Computed values

- hexagonal La2O3 (P-3m1), Sn on La's site, in its lowest form at each charge: HSE (remark: not checked against measurements) defect level E(+1/-1) − Ev, hydrostatic strain with ΔV/V₀ = -1.5% 3.001 eV, defect level E(+1/-1) − Ev, hydrostatic strain with ΔV/V₀ = +1.5% 2.964 eV, (+1/-1) charge transition level above the VBM at -2% biaxial strain in the (001) plane 3.120 eV, (+1/-1) charge transition level above the VBM at +2% biaxial strain in the (001) plane 2.765 eV, ε(+1/-1) − E_VBM for the lowest-energy orientation under [100] uniaxial stress at -1% strain 2.966 eV, ε(+1/-1) − E_VBM for the lowest-energy orientation under [100] uniaxial stress at +1% strain 2.959 eV
- two-atom system of uncharged Ar and K in free space, lowest electronic state found, relative to the separate atoms: scalar-relativistic ωB97M-V (remark: not checked against measurements) V(r = 1.6 Å) 14.99 eV, V(r = 1.8 Å) 7.797 eV, V(r = 2 Å) 3.939 eV, V(r = 2.2 Å) 1.956 eV, V(r = 2.4 Å) 0.969 eV, V(r = 2.6 Å) 0.489 eV